crystal & space group & theory & result \\
\hline
BeGaAl2GeN5 (101) & C2221 & r2SCAN meta-GGA & specific surface energy 2.31 J/m^2 \\
Cs3VSe4 & Pnma & r²SCAN+rVV10 & magnetic moment per atom 0.00 μB/atom \\